When IrRh2Co2Pt3 [Fmmm, no. 69] is calculated with SOGGA (remark: doubtful: it includes the strain energy of another functional's geometry), the formation energy is 0.00 eV/atom. We ran r2SCAN+D3(BJ) on HfSe2I2 [P-1, no. 2] and found that its average volume per atom is 32.0 A^3/atom. We ran HSE06 hybrid DFT on Zr3Nb3Ir2 [Pmm2, no. 25] (under +3.38% shear between [100] and [001]) and found that its theoretical bandgap energy is 0.00 eV. When barium hexafluoronickelate(IV) [R-3m, no. 166] ((0001)-plane biaxial strain: +1.5%) is calculated with r2SCAN meta-GGA, the average volume per atom is 13.7 A^3/atom. When tin monocarbide [P63/mmc, no. 194] is calculated with rev-vdW-DF2, the formation energy is 1.27 eV/atom. We ran r2SCAN meta-GGA on K2InBiI6 [R3, no. 146] and found that its elastic-constant Debye temperature TD is 94.21 K. We ran DFT (PBEsol) on FeHf2Si2 [Immm, no. 71] and found that its lowest zone-centre optic mode frequency (negative when imaginary) is 135.4 cm-1. When CaYSeS [P4mm] is calculated with optB88-vdW, the density of states within about 0.2 eV of the Fermi energy is 0.290 states/eV per atom. When YPd2 [Fd-3m, no. 227] is calculated with r2SCAN meta-GGA (remark: doubtful: two programs disagree under PBEsol), the average nearest-neighbor distance is 2.863 Å, the cell length a is 7.657 Å and the average nearest-neighbor distance at the 16-coordinate Y site is 3.210 Å. We ran HSE06 hybrid DFT on La2Al2Pb3Ge [P3m1, no. 156] (under uniaxial strain of +1.6% in the [11-20] direction) and found that its theoretical bandgap energy is 0.00 eV. When BiInTeSe [R3m, no. 160] is calculated with mTASK (remark: doubtful: the gap is so narrow that the bands may be crossed or inverted), the theoretical minimum direct band gap is 0.237 eV. When TaNbRu4 [P-3m1, no. 164] is calculated with PET-OMat-S (machine-learned potential), the arithmetic mean of the Voigt and Reuss shear moduli is 77.75 GPa, the Hill Young's modulus EH is 211.9 GPa, the single-crystal elastic constant C11 is 393.1 GPa, the single-crystal elastic constant C12 is 191.0 GPa, the single-crystal elastic constant C13 is 190.4 GPa and the single-crystal elastic constant C33 is 383.6 GPa. When Y2Pd2In [P4/mbm, no. 127] (lattice parameters set to Np2Pd2In values) is calculated with DFT-LDA, the density of states within about 0.2 eV of the Fermi energy is 0.648 states/eV per atom. We ran HSEsol on BaMnOsO6 [P312, no. 149] ((0001)-plane biaxial strain: -4.5%) and found that its largest single-site spin moment (m_max) is 2.817 Bohr magnetons. When Mg5Hg2Se3Te4 [R3m] is calculated with vdW-DF, the electron band mass is 0.11 m_e. We ran rev-vdW-DF2 on V2CrS4Se2 [P3m1, no. 156] ((0001)-plane biaxial strain: +0.75%) and found that its average volume per atom is 18.3 A^3/atom.